Simulation summary

an O vacancy with added 2 H near the interface of amorphous Al2O3 on amorphous InGaZn4O7, 0.2 Å into the amorphous InGaZn4O7 from interface 2 | hybrid DFT (HSE06) (remark: one site in one model; a metastable level; includes a wider rearrangement of the stack; this method missed its lab check) | transition level above valence band of amorphous InGaZn4O7 (+1/0) 2.08 eV
near-interfacial V_O defect with one N atom added, a-HfO₂ on a-InGaZn₄O₇, within non-crystalline InGaZn₄O₇, 1.8 Å from interface no. 1 | TASK (remark: one site in one model; the glass itself may hold the carrier; includes a wider rearrangement of the stack; the same calculation in HSE06 missed its lab check) | transition level above valence band of amorphous InGaZn4O7 (+4/+3) 0.71 eV